First-principles data

bare TiN(100) surface relative to an amorphous Si3N4 surface with NH2 and NH densities of 4.3 and 4.3 nm⁻², initial uptake of bis(ethylcyclopentadienyl)ruthenium after the inhibitor isopropanol (100 Pa; a layer with a one-molecule gap in each cell wherever it stays), gas-phase precursor at a pressure of 10 Pa by transition-state theory on rev-vdW-DF2//r²SCAN+rVV10 (no better than guessing on published processes) (remark: this method missed its lab check on sticking probabilities; first steps on ideal surfaces, not a film's selectivity; one patch of a glass that a learned potential made; the slab has a lower form; this approach missed its lab check on selectivity; uptake on Si3N4 is rough; uptake on TiN(100) is rough) → orders of magnitude in uptake-rate ratio, TiN(100) over Si3N4, at 150 °C 1.2, orders of magnitude in uptake-rate ratio, TiN(100) over Si3N4, at 250 °C 1.1, orders of magnitude in uptake-rate ratio, TiN(100) over Si3N4, at 350 °C 1.0